Relaxed structures from a DFT study of C2H2 adsorbed on Ru/Si-terminated CsCl-type RuSi(110) precovered with 9.3 SiCl per nm²

They can include metastable forms and reference structures, such as a clean host or a free molecule. Learned potentials proposed many of the starting structures, and made any amorphous part.

A slab (C2Cl9H2Ru32Si41), relaxed in rev-vdW-DF2 with the first 32 atoms held:
86
Lattice="10.1525 0 0 -3.3842 9.5719 0 0 0 27.5" pbc="T T F"
Ru 0.846 1.196 6
Si 3.384 1.196 6
Ru 5.922 1.196 6
Si 8.46 1.196 6
Si 0 3.59 6
Ru 2.538 3.59 6
Si 5.076 3.59 6
Ru 7.614 3.59 6
Ru -0.846 5.982 6
Si 1.692 5.982 6
Ru 4.23 5.982 6
Si 6.768 5.982 6
Si -1.692 8.375 6
Ru 0.846 8.375 6
Si 3.384 8.375 6
Ru 5.922 8.375 6
Si 0 0 8.072
Ru 2.538 0 8.072
Si 5.076 0 8.072
Ru 7.614 0 8.072
Ru -0.846 2.393 8.072
Si 1.692 2.393 8.072
Ru 4.23 2.393 8.072
Si 6.768 2.393 8.072
Si -1.692 4.786 8.072
Ru 0.846 4.786 8.072
Si 3.384 4.786 8.072
Ru 5.922 4.786 8.072
Ru -2.538 7.179 8.072
Si 0 7.179 8.072
Ru 2.538 7.179 8.072
Si 5.076 7.179 8.072
Si 3.371 1.222 10.129
Si 8.431 1.182 10.144
Si -0.002 3.574 10.095
Si 5.112 3.627 10.13
Ru 7.624 3.558 10.118
Ru -0.807 6.024 10.145
Si 6.785 6.011 10.105
Ru 5.958 8.345 10.127
Si -1.673 8.376 10.126
Ru 0.834 1.226 10.153
Ru 5.905 1.19 10.219
Ru 2.532 3.587 10.178
Si 1.701 5.998 10.186
Ru 4.226 5.991 10.199
Si 3.377 8.358 10.189
Ru 0.844 8.405 10.25
Si -1.67 4.78 11.972
Si -3.374 9.547 12.013
Si 3.3 4.711 12.144
Si 4.936 0.134 12.193
Si 1.566 2.438 12.242
Si 6.779 2.38 12.248
Ru 6.129 4.899 12.239
Ru 0.736 4.708 12.308
Si 5.192 7.143 12.256
Si 0.062 7.21 12.264
Ru 4.376 9.467 12.256
Ru 2.492 0.228 12.377
Ru 9.193 2.372 12.378
Ru 4.35 2.588 12.363
Ru -2.374 7.284 12.375
Ru 2.632 6.953 12.523
Si 2.803 8.88 13.905
Si 9.114 0.679 14.17
Si 3.461 1.361 14.188
Si -0.85 3.92 14.219
Si 4.996 4.087 14.194
Si 7.55 5.628 14.162
Si -2.357 8.935 14.215
Si 1.293 5.669 14.38
Si 3.495 5.845 14.738
Cl 5.028 0.11 15.539
Cl 0.199 6.793 15.736
Cl 2.629 2.354 15.803
Cl 5.9 3.175 15.857
Cl 8.37 0.75 16.12
Cl 6.987 6.095 16.105
Cl -0.302 3.579 16.213
Cl 3.915 7.11 16.341
Cl -1.897 8.978 16.256
H 4.172 3.83 18.586
C 3.204 4.289 18.584
C 2.118 4.814 18.571
H 1.158 5.289 18.551

A slab (C2Cl9H2Ru32Si41), relaxed in rev-vdW-DF2 with the first 32 atoms held:
86
Lattice="10.1525 0 0 -3.3842 9.5719 0 0 0 27.5" pbc="T T F"
Ru 0.846 1.196 6
Si 3.384 1.196 6
Ru 5.922 1.196 6
Si 8.46 1.196 6
Si 0 3.59 6
Ru 2.538 3.59 6
Si 5.076 3.59 6
Ru 7.614 3.59 6
Ru -0.846 5.982 6
Si 1.692 5.982 6
Ru 4.23 5.982 6
Si 6.768 5.982 6
Si -1.692 8.375 6
Ru 0.846 8.375 6
Si 3.384 8.375 6
Ru 5.922 8.375 6
Si 0 0 8.072
Ru 2.538 0 8.072
Si 5.076 0 8.072
Ru 7.614 0 8.072
Ru -0.846 2.393 8.072
Si 1.692 2.393 8.072
Ru 4.23 2.393 8.072
Si 6.768 2.393 8.072
Si -1.692 4.786 8.072
Ru 0.846 4.786 8.072
Si 3.384 4.786 8.072
Ru 5.922 4.786 8.072
Ru -2.538 7.179 8.072
Si 0 7.179 8.072
Ru 2.538 7.179 8.072
Si 5.076 7.179 8.072
Si 3.371 1.222 10.129
Si 8.431 1.183 10.144
Si -0.002 3.575 10.095
Si 5.112 3.627 10.13
Ru 7.624 3.558 10.118
Ru -0.807 6.024 10.145
Si 6.785 6.011 10.105
Ru 5.958 8.345 10.127
Si -1.673 8.377 10.126
Ru 0.834 1.226 10.153
Ru 5.905 1.19 10.219
Ru 2.532 3.587 10.178
Si 1.7 5.998 10.186
Ru 4.226 5.992 10.199
Si 3.377 8.358 10.189
Ru 0.844 8.406 10.251
Si -1.67 4.78 11.972
Si -3.374 9.547 12.013
Si 3.299 4.711 12.144
Si 4.936 0.135 12.193
Si 1.566 2.438 12.242
Si 6.779 2.38 12.248
Ru 6.129 4.9 12.238
Ru 0.735 4.708 12.308
Si 5.192 7.144 12.255
Si 0.062 7.21 12.264
Ru 4.375 9.467 12.255
Ru 2.491 0.228 12.378
Ru 9.192 2.372 12.378
Ru 4.35 2.588 12.364
Ru -2.374 7.284 12.374
Ru 2.631 6.953 12.522
Si 2.802 8.881 13.904
Si 9.113 0.679 14.17
Si 3.46 1.361 14.188
Si -0.851 3.92 14.219
Si 4.997 4.088 14.193
Si 7.549 5.629 14.162
Si -2.358 8.936 14.215
Si 1.292 5.669 14.38
Si 3.493 5.846 14.738
Cl 5.025 0.11 15.539
Cl 0.197 6.793 15.736
Cl 2.631 2.354 15.806
Cl 5.903 3.174 15.855
Cl 8.368 0.75 16.12
Cl 6.984 6.095 16.105
Cl -0.302 3.577 16.21
Cl 3.913 7.112 16.34
Cl -1.899 8.979 16.256
H 4.122 3.883 18.486
C 3.144 4.316 18.541
C 2.046 4.811 18.592
H 1.073 5.258 18.631

A slab (C2Cl9H2Ru32Si41), relaxed in rev-vdW-DF2 with the first 32 atoms held:
86
Lattice="10.1525 0 0 -3.3842 9.5719 0 0 0 27.5" pbc="T T F"
Ru 0.846 1.196 6
Si 3.384 1.196 6
Ru 5.922 1.196 6
Si 8.46 1.196 6
Si 0 3.59 6
Ru 2.538 3.59 6
Si 5.076 3.59 6
Ru 7.614 3.59 6
Ru -0.846 5.982 6
Si 1.692 5.982 6
Ru 4.23 5.982 6
Si 6.768 5.982 6
Si -1.692 8.375 6
Ru 0.846 8.375 6
Si 3.384 8.375 6
Ru 5.922 8.375 6
Si 0 0 8.072
Ru 2.538 0 8.072
Si 5.076 0 8.072
Ru 7.614 0 8.072
Ru -0.846 2.393 8.072
Si 1.692 2.393 8.072
Ru 4.23 2.393 8.072
Si 6.768 2.393 8.072
Si -1.692 4.786 8.072
Ru 0.846 4.786 8.072
Si 3.384 4.786 8.072
Ru 5.922 4.786 8.072
Ru -2.538 7.179 8.072
Si 0 7.179 8.072
Ru 2.538 7.179 8.072
Si 5.076 7.179 8.072
Si 3.372 1.224 10.13
Si 8.431 1.182 10.145
Si -0.003 3.574 10.093
Si 5.112 3.627 10.129
Ru 7.624 3.556 10.118
Ru -0.806 6.024 10.143
Si 6.787 6.013 10.103
Ru 5.959 8.346 10.127
Si -1.672 8.377 10.124
Ru 0.834 1.227 10.154
Ru 5.905 1.188 10.221
Ru 2.533 3.587 10.178
Si 1.702 5.999 10.192
Ru 4.223 5.994 10.2
Si 3.377 8.36 10.189
Ru 0.842 8.407 10.251
Si -1.67 4.78 11.97
Si -3.371 9.545 12.011
Si 3.304 4.709 12.144
Si 4.939 0.129 12.197
Si 1.564 2.439 12.244
Si 6.779 2.38 12.247
Ru 6.129 4.904 12.232
Ru 0.734 4.705 12.303
Si 5.195 7.143 12.258
Si 0.07 7.205 12.264
Ru 4.378 9.465 12.258
Ru 2.496 0.235 12.38
Ru 9.188 2.371 12.382
Ru 4.355 2.588 12.365
Ru -2.367 7.287 12.368
Ru 2.642 6.946 12.547
Si 2.806 8.884 13.913
Si 9.121 0.67 14.171
Si 3.463 1.373 14.194
Si -0.866 3.917 14.223
Si 5.012 4.088 14.195
Si 7.543 5.637 14.155
Si -2.346 8.937 14.212
Si 1.291 5.648 14.379
Si 3.488 5.822 14.774
Cl 5.026 0.1 15.546
Cl 0.19 6.763 15.734
Cl 2.649 2.359 15.823
Cl 5.949 3.165 15.831
Cl 8.368 0.678 16.128
Cl 6.923 6.138 16.073
Cl -0.319 3.556 16.207
Cl -1.865 8.975 16.25
Cl 3.8 6.949 16.506
H 0.278 1.131 18.487
C 0.878 1.897 18.936
C 1.556 2.765 19.425
H 2.158 3.536 19.86

A slab (C2Cl9H2Ru32Si41), relaxed in rev-vdW-DF2 with the first 32 atoms held:
86
Lattice="10.1525 0 0 -3.3842 9.5719 0 0 0 27.5" pbc="T T F"
Ru 0.846 1.196 6
Si 3.384 1.196 6
Ru 5.922 1.196 6
Si 8.46 1.196 6
Si 0 3.59 6
Ru 2.538 3.59 6
Si 5.076 3.59 6
Ru 7.614 3.59 6
Ru -0.846 5.982 6
Si 1.692 5.982 6
Ru 4.23 5.982 6
Si 6.768 5.982 6
Si -1.692 8.375 6
Ru 0.846 8.375 6
Si 3.384 8.375 6
Ru 5.922 8.375 6
Si 0 0 8.072
Ru 2.538 0 8.072
Si 5.076 0 8.072
Ru 7.614 0 8.072
Ru -0.846 2.393 8.072
Si 1.692 2.393 8.072
Ru 4.23 2.393 8.072
Si 6.768 2.393 8.072
Si -1.692 4.786 8.072
Ru 0.846 4.786 8.072
Si 3.384 4.786 8.072
Ru 5.922 4.786 8.072
Ru -2.538 7.179 8.072
Si 0 7.179 8.072
Ru 2.538 7.179 8.072
Si 5.076 7.179 8.072
Si 3.371 1.224 10.129
Si 8.432 1.183 10.144
Si -0.003 3.574 10.094
Si 5.111 3.627 10.13
Ru 7.624 3.557 10.118
Ru -0.806 6.023 10.143
Si 6.787 6.012 10.104
Ru 5.96 8.345 10.126
Si -1.672 8.377 10.125
Ru 0.834 1.227 10.155
Ru 5.904 1.189 10.219
Ru 2.533 3.587 10.178
Si 1.701 5.999 10.192
Ru 4.223 5.994 10.201
Ru 0.842 8.406 10.248
Si 3.378 8.359 10.187
Si -1.671 4.78 11.97
Si -3.372 9.545 12.014
Si 3.303 4.708 12.145
Si 4.938 0.129 12.191
Si 1.564 2.437 12.245
Si 6.778 2.378 12.248
Ru 6.128 4.902 12.235
Ru 0.734 4.706 12.304
Si 5.195 7.144 12.258
Si 0.069 7.207 12.264
Ru 4.377 9.467 12.252
Ru 2.495 0.233 12.379
Ru 9.188 2.373 12.385
Ru 4.354 2.587 12.367
Ru -2.369 7.285 12.369
Ru 2.641 6.947 12.547
Si 2.807 8.888 13.907
Si 9.115 0.669 14.171
Si 3.472 1.36 14.195
Si -0.865 3.917 14.228
Si 5.008 4.09 14.197
Si 7.542 5.636 14.157
Si -2.349 8.936 14.212
Si 1.29 5.651 14.378
Si 3.485 5.828 14.775
Cl 5.032 0.101 15.537
Cl 0.186 6.769 15.734
Cl 2.64 2.364 15.814
Cl 5.936 3.168 15.842
Cl 8.363 0.673 16.121
Cl 6.919 6.141 16.074
Cl -0.33 3.552 16.221
Cl -1.873 8.985 16.245
Cl 3.79 6.951 16.511
H 0.778 8.005 18.782
C 0.827 9.074 18.838
C 4.268 0.705 18.893
H 4.319 1.774 18.938

A slab (C2Cl9H2Ru32Si41), relaxed in rev-vdW-DF2 with the first 32 atoms held:
86
Lattice="10.1525 0 0 -3.3842 9.5719 0 0 0 27.5" pbc="T T F"
Ru 0.846 1.196 6
Si 3.384 1.196 6
Ru 5.922 1.196 6
Si 8.46 1.196 6
Si 0 3.59 6
Ru 2.538 3.59 6
Si 5.076 3.59 6
Ru 7.614 3.59 6
Ru -0.846 5.982 6
Si 1.692 5.982 6
Ru 4.23 5.982 6
Si 6.768 5.982 6
Si -1.692 8.375 6
Ru 0.846 8.375 6
Si 3.384 8.375 6
Ru 5.922 8.375 6
Si 0 0 8.072
Ru 2.538 0 8.072
Si 5.076 0 8.072
Ru 7.614 0 8.072
Ru -0.846 2.393 8.072
Si 1.692 2.393 8.072
Ru 4.23 2.393 8.072
Si 6.768 2.393 8.072
Si -1.692 4.786 8.072
Ru 0.846 4.786 8.072
Si 3.384 4.786 8.072
Ru 5.922 4.786 8.072
Ru -2.538 7.179 8.072
Si 0 7.179 8.072
Ru 2.538 7.179 8.072
Si 5.076 7.179 8.072
Si 3.372 1.223 10.129
Si 8.431 1.182 10.145
Si -0.003 3.575 10.094
Si 5.112 3.627 10.13
Ru 7.625 3.557 10.118
Ru -0.806 6.023 10.143
Si 6.787 6.012 10.103
Ru 5.958 8.346 10.126
Si -1.672 8.377 10.124
Ru 0.834 1.227 10.153
Ru 5.904 1.188 10.221
Ru 2.533 3.586 10.178
Si 1.701 5.999 10.191
Ru 4.224 5.994 10.2
Si 3.377 8.359 10.189
Ru 0.843 8.406 10.251
Si -1.671 4.78 11.972
Si -3.371 9.545 12.01
Si 3.303 4.71 12.144
Si 4.939 0.13 12.196
Si 1.565 2.438 12.243
Si 6.779 2.38 12.248
Ru 6.128 4.903 12.233
Ru 0.734 4.705 12.303
Si 5.194 7.143 12.258
Si 0.068 7.206 12.264
Ru 4.377 9.465 12.257
Ru 2.495 0.235 12.38
Ru 9.188 2.371 12.384
Ru 4.354 2.588 12.365
Ru -2.368 7.286 12.368
Ru 2.638 6.948 12.541
Si 2.806 8.882 13.912
Si 9.12 0.669 14.17
Si 3.466 1.369 14.194
Si -0.864 3.917 14.225
Si 5.008 4.091 14.195
Si 7.542 5.637 14.159
Si -2.348 8.936 14.211
Si 1.289 5.652 14.377
Si 3.486 5.828 14.77
Cl 5.023 0.101 15.545
Cl 0.189 6.763 15.736
Cl 2.644 2.368 15.819
Cl 5.939 3.171 15.835
Cl 8.357 0.687 16.123
Cl 6.932 6.137 16.075
Cl -0.328 3.554 16.219
Cl -1.863 8.98 16.247
Cl 3.813 6.956 16.49
H 6.166 8.869 18.426
C 6.177 7.987 19.034
C 6.192 6.983 19.701
H 6.205 6.093 20.295

A slab (C2Cl9H2Ru32Si41), relaxed in rev-vdW-DF2 with the first 32 atoms held:
86
Lattice="10.1525 0 0 -3.3842 9.5719 0 0 0 27.5" pbc="T T F"
Ru 0.846 1.196 6
Si 3.384 1.196 6
Ru 5.922 1.196 6
Si 8.46 1.196 6
Si 0 3.59 6
Ru 2.538 3.59 6
Si 5.076 3.59 6
Ru 7.614 3.59 6
Ru -0.846 5.982 6
Si 1.692 5.982 6
Ru 4.23 5.982 6
Si 6.768 5.982 6
Si -1.692 8.375 6
Ru 0.846 8.375 6
Si 3.384 8.375 6
Ru 5.922 8.375 6
Si 0 0 8.072
Ru 2.538 0 8.072
Si 5.076 0 8.072
Ru 7.614 0 8.072
Ru -0.846 2.393 8.072
Si 1.692 2.393 8.072
Ru 4.23 2.393 8.072
Si 6.768 2.393 8.072
Si -1.692 4.786 8.072
Ru 0.846 4.786 8.072
Si 3.384 4.786 8.072
Ru 5.922 4.786 8.072
Ru -2.538 7.179 8.072
Si 0 7.179 8.072
Ru 2.538 7.179 8.072
Si 5.076 7.179 8.072
Ru 5.921 8.344 10.037
Ru 0.86 1.215 10.111
Si 3.348 1.151 10.057
Si 5.086 3.597 10.112
Ru 4.246 5.942 10.088
Si 1.713 6.045 10.127
Si -1.708 8.386 10.139
Ru 0.837 8.367 10.096
Ru 2.567 3.526 10.2
Si -0.011 3.569 10.247
Ru 7.583 3.61 10.201
Si 6.722 6.004 10.238
Si 3.411 8.403 10.157
Si 8.342 1.027 10.282
Ru 5.838 1.214 10.266
Ru -0.928 6.039 10.257
Si 3.392 4.844 12.021
Si 0.487 0.134 12.174
Ru 9.144 2.034 12.22
Si 1.902 2.192 12.248
Si 8.428 4.793 12.154
Ru 1.015 5.139 12.235
Ru 2.672 7.358 12.179
Si 1.211 9.433 12.227
Si 6.736 2.594 12.27
Si 4.96 8.072 12.27
Ru 5.825 4.748 12.4
Si -0.101 7.292 12.393
Ru 7.329 7.321 12.415
Ru 4.283 2.301 12.94
Ru 6.875 0.374 13.016
C 0.69 3.202 13.298
C -0.561 3.952 13.353
Ru -0.891 9.362 13.508
Si 6.959 5.777 14.097
Si 8.901 0.728 14.241
Si 2.276 5.68 14.156
H 0.994 3.014 14.345
Si 4.308 4.371 14.311
H -0.813 4.145 14.4
Si 2.754 8.172 14.509
Si -2.877 8.754 14.635
Si 5.634 1.154 14.866
Si 3.238 1.461 14.913
Si 0.608 8.762 15.316
Cl 9.238 1.913 15.945
Cl 7.846 5.221 15.853
Cl 1.214 5.462 15.958
Cl 4.021 7.843 16.141
Cl 4.752 4.587 16.334
Cl 2.473 2.24 16.642
Cl 6.215 1.769 16.744
Cl -2.903 8.272 16.659
Cl 0.418 8.493 17.353

A slab (Cl9Ru32Si41), relaxed in rev-vdW-DF2 with the first 32 atoms held:
82
Lattice="10.1525 0 0 -3.3842 9.5719 0 0 0 27.5" pbc="T T F"
Ru 0.846 1.196 6
Si 3.384 1.196 6
Ru 5.922 1.196 6
Si 8.46 1.196 6
Si 0 3.59 6
Ru 2.538 3.59 6
Si 5.076 3.59 6
Ru 7.614 3.59 6
Ru -0.846 5.982 6
Si 1.692 5.982 6
Ru 4.23 5.982 6
Si 6.768 5.982 6
Si -1.692 8.375 6
Ru 0.846 8.375 6
Si 3.384 8.375 6
Ru 5.922 8.375 6
Si 0 0 8.072
Ru 2.538 0 8.072
Si 5.076 0 8.072
Ru 7.614 0 8.072
Ru -0.846 2.393 8.072
Si 1.692 2.393 8.072
Ru 4.23 2.393 8.072
Si 6.768 2.393 8.072
Si -1.692 4.786 8.072
Ru 0.846 4.786 8.072
Si 3.384 4.786 8.072
Ru 5.922 4.786 8.072
Ru -2.538 7.179 8.072
Si 0 7.179 8.072
Ru 2.538 7.179 8.072
Si 5.076 7.179 8.072
Ru 0.824 1.195 10.016
Ru 4.246 5.958 10.045
Ru 5.908 8.337 10.019
Ru 2.538 3.532 10.106
Si -0.013 3.558 10.136
Si 5.091 3.557 10.125
Si 1.697 6.032 10.109
Si 3.301 1.167 10.226
Ru 7.619 3.582 10.218
Ru -0.922 5.984 10.227
Si -1.735 8.355 10.163
Si 3.427 8.371 10.171
Si 8.377 1.021 10.347
Ru 5.891 1.174 10.293
Si 6.743 5.973 10.275
Ru 0.78 8.362 10.275
Si 3.389 4.841 11.925
Si 0.66 0.215 12.127
Ru 0.998 4.917 12.128
Ru 9.343 2.166 12.169
Si 1.652 2.538 12.247
Si 1.547 9.513 12.248
Si 6.782 2.627 12.335
Si -1.392 4.547 12.301
Ru 5.697 4.74 12.323
Si -0.085 7.044 12.346
Ru 2.767 7.237 12.253
Si 5.057 7.988 12.3
Ru 3.994 2.329 12.436
Ru 7.361 7.413 12.366
Ru 7.112 0.385 13.06
Ru -0.612 9.179 13.201
Si 7.344 5.54 13.828
Si 2.189 5.355 14.143
Si 9.193 0.909 14.236
Si 4.33 4.222 14.217
Si 2.956 8.036 14.476
Si -2.709 8.742 14.46
Si 3.616 1.427 14.597
Si 5.914 0.892 15.036
Si 0.701 8.567 15.081
Cl 7.999 5.164 15.725
Cl 9.313 2.072 15.95
Cl 1.246 5.345 15.994
Cl 4.176 7.409 16.033
Cl 2.455 2.002 16.203
Cl 5.005 4.069 16.178
Cl -2.796 8.26 16.471
Cl 6.419 1.078 17.024
Cl 0.368 8.364 17.101
